Calculated properties

Fe(110) surface with an adatom, reaction FeCl2(CO)* → FeCl2(CO)(g) at the added Fe atom (originally bonded to 4 Fe), 1.44 nm² supercell by r2SCAN+rVV10 (remark: not checked against measurements; a ligand lies nearer to the terrace than to the adatom; a state may be metastable) -> desorption energy of the etch product 5.17 eV
(001) SnF₄, reaction Sn(OCH3)2* + 2 F* → Sn vacancy + SnF2(OCH3)2(g) at a top Sn atom (originally bonded to 6 F), 1.65 nm² supercell by RPBE//r2SCAN+rVV10 (remark: not checked against measurements) -> desorption energy of the etch product 1.37 eV
(011̄2) surface of α-AlF₃ at its pentacoordinate site, reaction Al(OiPr)* + 2 F* → Al vacancy + AlF2(OiPr)(g) at a top Al atom (originally bonded to 5 F), 1.92 nm² supercell by HSE06-D3(BJ)//r2SCAN+rVV10 (remark: not checked against measurements) -> desorption energy of the etch product 5.71 eV
MnCl2(10-14), reaction Mn(C2H5)* + Cl* → Mn vacancy + MnCl(C2H5)(g) at a top Mn atom (originally bonded to 5 Cl), 1.58 nm² cell by ωB97M-V//r2SCAN+rVV10 (remark: not checked against measurements) -> desorption energy of the etch product 2.59 eV
CoCl₂(101̄4) plus one CoCl₂ unit, reaction Co(NH3)2* + 2 Cl* → CoCl2(NH3)2(g) at the added Co atom (originally bonded to 4 Cl), 1.49 nm² supercell by HSE06-D3(BJ)//r2SCAN+rVV10 (remark: not checked against measurements; another spin state is close in energy) -> desorption energy of the etch product 1.71 eV
GaF3(01-12) at its fivefold site, reaction Ga(NMe3)* + 3 F* → Ga vacancy + GaF3(NMe3)(g) at a top Ga atom (originally bonded to 5 F), 2.01 nm² cell by ωB97M-V//r2SCAN+rVV10 (remark: not checked against measurements) -> desorption energy of the etch product 4.66 eV
clean Y₂O₃(111) slab with the bixbyite structure, reaction YCl3(THF)2* + 3 H* (on O) → Y vacancy holding 3 H + YCl3(THF)2(g) at a top Y atom (originally bonded to 5 O), 1.94 nm² supercell by r2SCAN+rVV10 (remark: not checked against measurements; a state may be metastable) -> desorption energy of the etch product 5.98 eV
(111) CaF₂, reaction Ca(OCH3)* + F* → Ca vacancy + CaF(OCH3)(g) at a top Ca atom (originally bonded to 7 F), 1.52 nm² supercell by rev-vdW-DF2//r2SCAN+rVV10 (remark: not checked against measurements) -> desorption energy of the etch product 5.81 eV
fluorinated m-HfO₂(1̄11) with 18.3 F/nm², reaction Hf(NMe2)* + 3 F* → Hf vacancy + HfF3(NMe2)(g) at a top Hf atom (originally bonded to 6 F; already out on the surface, 6.3 Å from its lattice site), reconstructed surface, 1.31 nm² cell by ωB97M-V//r2SCAN+rVV10 (remark: not checked against measurements; includes a rearrangement of the surface; the surface has many rebuilt forms, and lower ones may exist; the surface is metastable, as it has a lower form) -> desorption energy of the etch product 2.96 eV
α-PdCl₂, (110) surface, reaction Pd(C2H5)* + Cl* → Pd vacancy + PdCl(C2H5)(g) at a top Pd atom (originally bonded to 4 Cl), 1.55 nm² supercell by HSE06-D3(BJ)//r2SCAN+rVV10 (remark: not checked against measurements) -> desorption energy of the etch product 3.79 eV
fluorinated anatase TiO₂(101), with 10.3 F per nm², reaction TiI2* + 2 F* → Ti vacancy + TiF2I2(g) at a top Ti atom (originally bonded to 4 O and 2 F), 1.16 nm² supercell by RPBE//r2SCAN+rVV10 (remark: not checked against measurements; a state may be metastable) -> desorption energy of the etch product 0.43 eV
ZrF₄(100) in the β phase, reaction Zr(acnac)2* + 2 F* → Zr vacancy + ZrF2(acnac)2(g) (acnac = 4-iminopent-2-en-2-olate) at a top Zr atom (originally bonded to 6 F), 1.54 nm² supercell by RPBE//r2SCAN+rVV10 (remark: not checked against measurements; a state may be metastable; crowded by its periodic images) -> desorption energy of the etch product -0.63 eV